Simulation summary

Calculations on Ca2(PF6)2ClF (P-1, triclinic) with GGA-PBEsol yield a position of the Ce³⁺ 5d level after relaxation of 4.25 eV.